crystal; symmetry; case; functional; remark; result
SiF4* on Si-precovered Mo(110), 14.3 Si nm⁻²; -; surface cell area 1.12 nm²; rev-vdW-DF2; -; longest intra-adsorbate F-Si bond length 1.58 Å
Dy-substituted Pbca Hf0.5Zr0.5O2 (antipolar orthorhombic), Dy/(all cations) = 18.8%, compensating O vacancy site fraction = 4.69%; -; σ = 0, single SQS configuration, Hf13Zr13Dy6O61; DFT (LDA); "not checked against measurements; the polar phase is strongly distorted; a more distorted form of the stress-free polar phase is lower; the antipolar phase is strongly distorted; a more distorted form of the stress-free antipolar phase is lower"; energy relative to the polar orthorhombic Pca2_1 phase -22.2 meV per formula unit
orthorhombic Pd2B; No. 58; -; RPBE; not checked against measurements; "squared Drude plasma frequency (ħω_p)² along a 32.5 eV²; ħ²ω_p² (Drude, E ∥ b) 45.7 eV²; squared Drude plasma frequency (ħω_p)² along c 15.7 eV²"
vacuum-separated ZrO2 (100) slab containing 6 cation planes and constructed from the antipolar orthorhombic structure (space group Pbca); -; hkl in the 10.1 × 5.3 × 5.1 Å cell setting, 1 HCl/27 Å² adsorbed on each face; LDA on r2SCAN+rVV10 geometries; not checked against measurements; "specific surface energy (mean of both faces, relative to the crystal and free HCl at 0 K) 0.57 J/m²; relative energy (references: bulk monoclinic P21/c and free HCl, 0 K) 186.6 meV per cation; ΔE_bulk of the parent phase relative to the m-phase (P21/c) 26.4 meV per cation; E_ads per HCl on the clean slab (negative if exothermic) -2.295 eV"
orthorhombic SrMgPt; No. 62; r2SCAN-relaxed structure, b < a < c; r2SCAN + SOC; -; "G/A (ballistic) across (001) 0.274 ×10¹⁵ S/m²; G/A (ballistic) across (100) 0.255 ×10¹⁵ S/m²; G/A (ballistic) across (010) 0.290 ×10¹⁵ S/m²; G/A (ballistic) across (110) 0.307 ×10¹⁵ S/m²; G/A (ballistic) across (101) 0.263 ×10¹⁵ S/m²; G/A (ballistic) across (011) 0.296 ×10¹⁵ S/m²"
clean (0001) facet of Ru; -; "bis(cyclopentadienyl)ruthenium adsorbed on a full inhibitor layer of 3-hexyne (bound by hexyne → C6H9* + ½ H2; 3.2 per nm²), less one molecule per cell,, in-plane cell area 1.57 nm², pressure of the gas 10 Pa"; transition-state theory on optB88-vdW//r2SCAN+rVV10; "not checked against measurements; with estimated vibrations"; log₁₀ of the equilibrium fractional surface coverage of the undissociated molecule at 250 °C, reactions excluded -6.9
CH2CH* → C2H2* + H* on Ru/Si-terminated RuSi(110) with the CsCl structure; -; -; optB88-vdW//rev-vdW-DF2; the same calculation in rev-vdW-DF2 missed its lab check; forward activation barrier from the adsorbed reactant 0.87 eV
free-standing HfO2 slab (parent phase: monoclinic P21/c, orientation: (010), cation layers: 8); -; clean surface; HSE06 on r2SCAN+rVV10 geometries; "not checked against measurements; the k-mesh can miss a band edge"; electron affinity (EA) based on the bulk conduction band edge, averaged over the top and bottom surfaces 3.35 eV
N-doped amorphous Ga-Zn-O (one N_O, Ga:Zn = 1:5); -; O site, original bond lengths 1.84 Å (Ga) and 1.96, 2.06, 2.15 Å (Zn); HISS; "a learned potential made the glass; not checked against measurements, and a related check on crystals missed; one site in one model"; "reaction energy Er for occupying the vacant O site from ½N2 (charge state going from 0 to -1, electron chemical potential at the CBM, negative if downhill) -0.88 eV; reaction energy Er for occupying the vacant O site from ½N2 (charge state going from +2 to -1, electron chemical potential at the CBM, negative if downhill) -3.28 eV"
cleavage of the Ga–O bond in the Ga(OH)2(H2O)–OIn(OH)2(H2O) cluster (a model of In, Ga, Zn or Sn oxide, e.g. IGZO or ITO) by aqueous HF; -; extra explicit waters: 3, etchant: 1 M, path: new group binds to the metal first; r2SCAN-D4/SMD//B3LYP-D4; "this method missed its lab check; includes the metal's uptake of water; the metal may hold too few waters; forms with a further bridge, which can be much lower, were left out"; "ΔGRC relative to isolated reactants (T = 25 °C) -77.6 kJ mol⁻¹; ΔG_TS1 relative to the sum of the isolated reactants (Ga–F bond making, T = 25 °C) -50.0 kJ mol⁻¹; relative free energy of the pre-cleavage intermediate carrying a new non-aqua ligand on the metal (25 °C, sum of isolated reactants set to zero) -76.4 kJ mol⁻¹; Gibbs energy at 25 °C of the second transition state, where the gallium–oxygen bond breaks, referenced to infinitely separated reactants -47.7 kJ mol⁻¹; ΔG of the product complex vs. separated reactants (25 °C) -58.2 kJ mol⁻¹"
AlN; -; interstitial chlorine diffusion, path: the lowest for long-range travel, charge +1; DFT-PBEsol; not checked against measurements; "migration barrier 1.37 eV; pressure derivative of the migration barrier, dE_m/dP 1.7 Å³; ∂Em/∂ε_biax in the (001) plane, tensile strain positive -239 meV/%; lowest (signed) strain coefficient of the migration energy among orientations, under uniaxial tension along [100] -111 meV/%; (∂Em/∂ε)_max over orientations, uniaxial stress along [100], tension positive -29 meV/%"
F in place of O at the 180° domain wall on (100) in tetragonal PbTiO3; -; with a and b clamped to SrTiO3, charge +1, defect at (0.5, 0.5, 0) of the non-polar parent's cell, one defect per 65 Å² of wall; HSE06 on r2SCAN+rVV10 geometries; "not checked against measurements; uncorrected for its images' field, which can attract the wall"; "defect binding energy at the domain wall, where positive values favour binding 0.180 eV; absolute difference in defect energy between the two domains 0.001 eV"
gas-phase reaction HfCpCl3 + SiH(NH2)3 → HfHCpCl2 + SiCl(NH2)3; -; "second reactant: a molecular model of a hydride on nitride; surface modeled: silicon nitride"; CCSD(T)//ωB97X-D3(BJ); not checked against measurements; ΔH_rxn at 298 K 77.8 kJ mol⁻¹
atomic N adsorbed on Al/Ir-terminated IrAl(110); -; -; RPBE//rev-vdW-DF2; the same calculation in rev-vdW-DF2 missed its lab check; formation energy with NH3(g) and H2(g) as reference states 1.41 eV
underdense amorphous InGaZnO4 of density 5.24 g/cm³; -; O atom (bonded to 1 In, 1 Ga and 2 Zn at 1.88 to 2.29 Å), non-defective cell, melt-quench realization 8; LAK on r2SCAN geometries; "such values missed their lab check; a learned potential made the glass; the sign means little, as η is near 1"; electric quadrupole coupling constant C_Q of the O-17 nucleus -1.61 MHz
tetragonal (P42/nmc) ZrO2 with N on 1.56% of the anion sites and F on 1.56% of the anion sites; -; Zr32O62NF supercell, zero stress; DFT-HSE06; the same calculation in r2SCAN+rVV10 missed its lab check; "orientationally averaged static dielectric constant, clamped cell 56.8; smallest principal value of εr^S (static) 18.7; intermediate principal low-frequency dielectric constant at constant strain, ionic plus electronic 70.6; highest principal static relative permittivity at constant strain 81.1"
normal Si-Si bond in the near-interface region of SiO2 on (001)-oriented Si (model 3); -; 1.6 Å into the Si from interface 1, total charge +1, reaction: Si-H-Si → Si-Si + H on a nearby anion; DFT-r2SCAN; "one path at one site in one model; the products have a lower arrangement; not checked against measurements"; "reverse barrier 0.72 eV; energy change of the reaction (products minus reactants) 0.70 eV"
α-MoSi2; No. 139; substitutional rhenium on the molybdenum site; DFT-r2SCAN; not checked against measurements; "Ω_rel -1.6 Å³; slope of the defect formation energy versus biaxial strain in the (001) plane (tensile positive) 2 meV/%; dE_f/dε (uniaxial stress ∥ [100], tensile ε > 0) 1 meV/%"
adsorbate-free (111) surface of CoSi2 with Si/Co/Si as its top three atomic layers; -; Co atom (bonded to 7 C, and to Si of the surface) of intact adsorbed CoCp(CO)2, adsorbed at an areal density of 0.91/nm²; PBEsol ΔSCF on r2SCAN+rVV10 geometries; "its lab check passed, but had no case like this; partly dissociated, with a bond stretched by over 18%; less sure for a transition metal in a compound"; Co 2p3/2 core-level shift with respect to the substrate line 0.99 eV
SiOCH model surface of methylated a-SiO2 (2.8 Si-CH3/nm², 1.4 OH/nm²); -; "reaction O-H* + Ru(EtCp)(dmpd) → O-Ru(EtCp)* + Hdmpd (Ru(EtCp)(dmpd) = (2,4-dimethylpentadienyl)(ethylcyclopentadienyl)ruthenium) at a full inhibitor layer of (dimethylamino)trimethylsilane (bound by SiMe3(NMe2) + H* → SiC3H9* + C2H7N; 0.7 per nm²), in-plane cell area 1.45 nm², pressure of the gas 10 Pa"; transition-state theory on ωB97M-V//r2SCAN+rVV10; "not checked against measurements; from a constrained structure, not a true saddle; one patch of a glass that a learned potential made; the slab may have a lower form; the top may be a constrained point on the way into the layer; with estimated vibrations"; "kB T² d ln k/dT for the reaction from the adsorbed state at 250 °C 1.78 eV; log10 of the rate constant from the adsorbed state in s⁻¹ at 250 °C -3.5; log10 kr (reverse reaction, kr in s⁻¹) at 250 °C 4.7; log10 of the reactive sticking probability at 250 °C -15.8"
single adsorbed Cu atom on Cu(100) surface-alloyed with Sn to 25% of the top layer; -; -; RPBE; "not checked against measurements; the adatom is partly embedded, or the surface buckles under it; probably depends on the cell's size; the added element's arrangement is assumed"; adatom–surface atom exchange barrier, Eex 0.370 eV
O vacancy near the amorphous ZrO2/amorphous SiO2 interface; -; a-ZrO2 side, 2.7 Å from interface 1, site with 3 Zr nearest neighbors; DFT-HSE06; one site in one model; "spin-only total magnetic moment of the supercell, charge state +1 1 μB; nearest Zr–Zr spacing across the vacancy for q = +1 3.49 Å; largest atomic Hirshfeld spin population, on Zr, charge state +1 0.45 μB"
La-doped rutile TiO2 with 2 La replacing Ti and 1 O vacancy per 8 formula units; -; most stable candidate in the search, (101) layer of P1 symmetry locked in plane to the MoO2 lattice; HSE06 on r2SCAN+rVV10 geometries; "not checked against measurements; the rutile cell is probably only metastable; the rutile cell is partly reconstructed; for one orientation of the dopants"; calculated band gap 4.48 eV
gaseous tricarbonyl(2,3-dimethylbutadiene)ruthenium (Ru(dmbd)(CO)3); -; "C atom (bonded to 2 H, C and Ru; one of 2 alike), isolated molecule"; r2SCAN ΔSCF on r2SCAN+rVV10 geometries; its lab check passed, but lacked some of these elements; "C 1s BE (vs. E_vac, one-point calibration to experiment) 289.83 eV; C 1s XPS peak shift in binding energy, referenced to C with 4 bonded H neighbours in CH4 vapour -1.02 eV; initial-state contribution to the C 1s core-level shift relative to C bonded to 4 H in gas-phase CH4 0.87 eV; electronic relaxation part of the carbon 1s XPS shift, referenced to C attached to 4 H in CH4 vapour -1.89 eV"
cubic Y2O3; -; palladium at an interstitial site, Δμi = 0 for all elements, relative to the elemental phases; DFT-HSE06; "a lower state may be missing; a hybrid suits this metal reservoir poorly; not checked against measurements"; "formation energy with the Fermi level at midgap 3.37 eV; stable charge state q at midgap EF 1 e; formation energy at the VBM for charge state +4 -3.31 eV; formation energy at the VBM for charge state +3 -2.56 eV; formation energy at the VBM for charge state +2 -1.49 eV; formation energy at the VBM for charge state +1 0.54 eV"
adlayer of NiCp on Si-terminated NiSi2(111); -; surface cell area 1.15 nm²; RPBE//rev-vdW-DF2; "not checked against measurements; lies above a mixture of thinner and denser layers in rev-vdW-DF2"; average formation energy per adsorbate at a coverage of 4.3 nm⁻², relative to bulk Ni and gas-phase CH4 and H2 7.16 eV
reaction TiFCl(g) + e⁻ → TiCl⁻(g) + F(g); -; -; ωB97M-V//ωB97X-D3(BJ); not checked against measurements; thermochemical threshold Eth(0 K) 5.22 eV
the reaction Co(CH3C(O)CHC(CH2)O)(acac)* → Co(acac)* + CH3C(O)CHC(CH2)O* on Al/Co-terminated CoAl(110); -; acac: acetylacetonate; rev-vdW-DF2; "the barrier may be far too high, as the path may not begin at the reactant's lowest pose; DFT didn't follow the whole path"; "cobalt-oxygen distance in the activated complex (bond being broken) 1.98 Å; TS imaginary mode frequency with a frozen slab (absolute value) 45 cm-1; q_ads(TS), net Bader charge -2.06 e; ZPE difference between transition state and initial state -0.04 eV"
ZrNiH3; Cmcm; r2SCAN structure, axes a < c < b; DFT-PBEsol; -; "G/A (ballistic) across (001) 0.508 ×10¹⁵ S/m²; G/A (ballistic) across (100) 0.552 ×10¹⁵ S/m²; G/A (ballistic) across (010) 0.473 ×10¹⁵ S/m²; G/A (ballistic) across (110) 0.557 ×10¹⁵ S/m²; G/A (ballistic) across (101) 0.573 ×10¹⁵ S/m²; G/A (ballistic) across (011) 0.499 ×10¹⁵ S/m²"
Cl-terminated Si(100)-(2×1) (initially one Cl per dimer atom) with 6.8 Cl atoms per nm² replaced by F; -; recoil ejection of F from the surface, outermost F atom with 1 F-Si bond to the surface, 6.915 eV recoil along the outward surface normal, 1.18 nm² cell, 0 K, single trajectory; r2SCAN molecular dynamics; -; "backward pull on the F atom 6.73 fs into the trajectory 4.15 eV/Å; backward pull on the F atom 14.89 fs into the trajectory 3.18 eV/Å; backward pull on the F atom 25.4 fs into the trajectory 1.98 eV/Å; backward pull on the F atom 36.56 fs into the trajectory 1.15 eV/Å; backward pull on the F atom 53.1 fs into the trajectory 0.51 eV/Å; backward pull on the F atom 72.29 fs into the trajectory 0.18 eV/Å"
adlayer of dmap on Ni-terminated δ-Ni2Si(100) (axes b < a < c); -; 1.57 nm² cell, dmap: 1-dimethylamino-2-propoxide; rev-vdW-DF2; not checked against measurements; "coverage-dependent average formation energy per adsorbate, θ = 0.6 nm⁻², relative to CH4, H2O, NH3 and H2 in the gas phase 2.50 eV; coverage-dependent average formation energy per adsorbate, θ = 1.3 nm⁻², relative to CH4, H2O, NH3 and H2 in the gas phase 2.56 eV; coverage-dependent average formation energy per adsorbate, θ = 1.9 nm⁻², relative to CH4, H2O, NH3 and H2 in the gas phase 2.67 eV; coverage-dependent average formation energy per adsorbate, θ = 2.5 nm⁻², relative to CH4, H2O, NH3 and H2 in the gas phase 3.06 eV; coverage-dependent average formation energy per adsorbate, θ = 3.2 nm⁻², relative to CH4, H2O, NH3 and H2 in the gas phase 3.32 eV"
Lu3Cu4Ge4; Immm; r2SCAN structure, axes a < b < c; LAK; -; "resistivity–mean free path product for transport along a, constant-λ approximation 21.8 ×10⁻¹⁶ Ω m²; ρλ along the b axis at constant λ 31.1 ×10⁻¹⁶ Ω m²; ρλ along the c axis at constant λ 44.3 ×10⁻¹⁶ Ω m²; resistivity scaling figure of merit ρλ (constant-λ approximation, from orientation-averaged σ) 29.8 ×10⁻¹⁶ Ω m²"